First-principles data

Compound	Space group	Case	Method	E_vac − E_VBM [eV]
LaCO	C2/m, no. 12	(001) slab, terminated by O over La, from the bulk band edges	DFT-HSE06	6.05